First-principles data

[HSE06 ΔSCF on r2SCAN+rVV10 geometries] amorphous SiO2 with 4.1 OH per nm², C atom (in C3H8ClOSi; bonded to 3 H and C) of the adsorbed product of the step O-Si(nPr)Cl2* + H2O → O-Si(nPr)Cl(OH)* + HCl (earlier: Si(nPr)Cl3 binds at O-H and loses Cl as HCl), coverage 0.69 per nm² (remark: not checked against measurements; one small patch, and a learned potential made the glass; the surface is metastable, as it has a lower form; the product may have lower forms): core-level C 1s binding-energy shift (relative to C bonded to 3 H and C in gaseous Si(nPr)Cl3) = -0.67 eV